Calculated properties

At the SevenNet-0 (machine-learned potential) level, Au1 Ba1 P1 in P-6m2 (+0.5% axial strain in the [0001] direction) shows an elastic strain energy of 0.110 meV per atom and a σ (uniaxial, tension positive) of 0.264 GPa.

At the r²SCAN+D3(BJ) level, Na1 Se4 Ti1 in P2<sub>1</sub>/c (under biaxial strain of +2% in the (010) plane) shows an elastic strain energy of 3.652 meV per atom and an avg. in-plane stress (+ = tension) of 1.206 GPa.

At the r²SCAN+SOC level, W3Si2 in P4/mbm (-2% biaxial strain in the (001) plane) (remark: doubtful) shows an elastic strain energy of 12.82 meV per atom.

At the PET-OMAD-S (machine-learned potential) level, Mg3 S5 Se1 Zn3 in P1 (+1.2% axial strain in the [100] direction) shows an elastic strain energy of 0.562 meV per atom and a σ (uniaxial, tension positive) of 0.723 GPa.